formula	space group	system	method	remark	result
bare β-Si3N4(0001)	-	surface Si atom (bonded to 3 N, and to Cl of the adsorbate; 0.2 Å below the adsorbate-free surface's top heavy atom) beside reacted SiH2Cl2 (split into ClH2Si (on N and Si) and Cl (on Si)), coverage 0.67 per nm²	r²SCAN on r²SCAN+rVV10 geometries	the surface is metastable, as it has a lower form; other products may be lower	ground-state Bader charge of Si 3.04 e; atoms-in-molecules (AIM) charge on Si with the core vacancy present and its charge counted 2.85 e
the gas-phase ligand exchange RuOF4 + AlH3 → RuH(O)F3 + AlH2F	-	-	ωB97X-D3(BJ)	-	interatomic distance R(Al-F) of the newly created bond in the second product 1.66 angstrom; Mayer bond order (MBO) of the newly formed Al–F bond in the second product 1.08; Hirshfeld atomic charge of Al in the second reaction product 0.61 e
AlH3I adsorbed on the Al/Sc-terminated Al3Sc(111) surface	-	-	optB88-vdW//rev-vdW-DF2	the same calculation in rev-vdW-DF2 missed its lab check; a pose with a barely broken bond is lower; some starts fell apart, so it may be short-lived	energy of formation from Al(s), HI(g) and H2(g) -1.78 eV
one Bi atom on free-standing monolayer 1T-PtSe2 with one Pt vacancy	-	-	HSE06+rVV10 on r²SCAN+rVV10 geometries	the same calculation in r2SCAN+rVV10 missed its lab check	saddle-point energy for permeation relative to the free atom -0.51 eV; transition-state energy of through-layer migration, adatom on the pristine layer as reference 0.51 eV
SiH2CH3 adsorbed on Ni-terminated δ-Ni2Si(100) (axes b < a < c)	-	-	RPBE//rev-vdW-DF2	the same calculation in rev-vdW-DF2 missed its lab check	formation energy E_f with respect to gaseous CH4, SiH4 and H2 -0.94 eV
cubic Y2O3	Ia-3	interstitial Mo	HSE06 hybrid DFT	a lower state may be missing; a further charge may be stable; this method missed its lab check	most positive stable charge 6 e; lower end of the stable charge-state range 0.00 e
amorphous WO3 with 4.1 OH per nm² (a model of tungsten's native oxide)	-	reaction AcOH → OAc* + H* (by O-H scission; AcOH = acetic acid), 1.46 nm² cell	ωB97M-V//r²SCAN+rVV10	r2SCAN+rVV10 missed its lab check on barriers; a higher saddle may lie on the way; an unconfirmed saddle; one patch of a glass that a learned potential made	surface reaction barrier starting from the adsorbed state 0.89 eV; ETS relative to the separated reactants -0.19 eV
H2O2 + GeH(GeH3)(SiH3)2 reaction yielding H2O + GeH(SiH3)2(OGeH3) in water	-	1 M undissociated species in pure water, implicit solvent only	LC-ωPBE-D3(BJ)/SMD//B3LYP-D4	checked against only a few measurements	G(products) − G(reactants) at 25 °C -327.6 kJ mol⁻¹
gaseous Al(N(CH3)2)2(EtCp)	-	10 Pa in 100 Pa of N2	unimolecular rate theory on ωB97M-V//PBE0-D3(BJ)	this method missed its lab check on main-group rates	decadic logarithm of the maximum total rate coefficient for single-step unimolecular decomposition in s⁻¹ at 100 °C -10.3; decadic logarithm of the maximum total rate coefficient for single-step unimolecular decomposition in s⁻¹ at 200 °C -5.3; decadic logarithm of the maximum total rate coefficient for single-step unimolecular decomposition in s⁻¹ at 300 °C -1.9; decadic logarithm of the maximum total rate coefficient for single-step unimolecular decomposition in s⁻¹ at 400 °C 1.0; temperature giving an upper bound of 0.01 s⁻¹ on the total first-order rate constant for one-step unimolecular decomposition 295 °C
gas-phase reaction Ga(OiPr) → Ga(OH) + propene	-	-	transition-state theory on ωB97M-V//PBE0-D3(BJ)	not checked against measurements	log10 of the first-order rate coefficient at the high-pressure limit, in s⁻¹, at 200 °C -15.6; log10 of the first-order rate coefficient at the high-pressure limit, in s⁻¹, at 300 °C -10.4; log10 of the first-order rate coefficient at the high-pressure limit, in s⁻¹, at 400 °C -6.8
ZnO	-	complex formed by an In-for-Zn substitution and the Zn vacancy (In_Zn–V_Zn), charge +1, spin 1, about Cs symmetry, nucleus: Zn with 4 O at 1.94 to 2.00 Å, 2.0 Å from the atom with the most spin, mean of 2 alike, the higher in isotropic coupling's size of 2 such	HSE06 hybrid DFT	-	⁶⁷Zn quadrupolar coupling constant CQ 17.3 MHz; ηQ 0.29; site spin magnetisation (Voronoi-cell integration) 0.006 electrons; spin-up minus spin-down s occupation in the atom's PAW sphere -0.005 electrons; Np↑ − Np↓ in the atom's PAW sphere -0.006 electrons; integrated d spin density inside the atomic PAW sphere 0.017 electrons
the reaction HF* → F* + H* on Mo(110) precovered with 7.1 F per nm²	-	1.12 nm² cell	rev-vdW-DF2	this method missed its lab check on clean surfaces' barriers; any barrier to entering the layer is left out	ETS relative to the gas-phase reactant 0.19 eV
pyridine adsorbed on bare bixbyite In2O3(111)	-	molecular adsorption, coverage 0.56 nm⁻²	r²SCAN+rVV10	-	E_ads (negative for stable adsorption) -1.40 eV
Cu_Ta substitutional defect in amorphous Ta4N	-	site-averaged	PBEsol on r²SCAN geometries	not checked against measurements; a learned potential made the glass; some hops differ from the host atom's; sites were chosen for an easy hop of the host's atom	Eb(solute–V_Ta), neighbouring pair, positive for attraction -0.09 eV; vacancy-hop activation energy relative to Ta self-diffusion (migration barrier difference minus binding energy) -0.11 eV
an isolated pair of neutral Ti and Zr atoms	-	lowest electronic state found, head-on collision, by centre-of-mass energy	scalar-relativistic CCSD(T)	not checked against measurements; less sure, as one determinant describes the pair poorly	minimum internuclear distance at a collision energy of 1 eV 1.699 angstrom; minimum internuclear distance at a collision energy of 3 eV 1.626 angstrom
amorphous Al2O3 film surface with an areal OH density of 7.2/nm²	-	reaction [C4H9O3P]H* + MoCl5 → [C4H9O3P]MoCl4* + HCl at a full inhibitor layer of butylphosphonic acid (bound by BuPO3H2 + OH* → PC4H10O3* + H2O; 5.4 per nm²), less one molecule per cell,, lateral cell area: 1.11 nm²	rev-vdW-DF2//r²SCAN+rVV10	not checked against measurements; from a constrained structure, not a true saddle; one patch of a glass that a learned potential made; the reference layer relaxed to a lower form; the slab has a lower form; the true top may be higher	ETS relative to the separated reactants -0.59 eV; surface reaction barrier starting from the adsorbed state 0.62 eV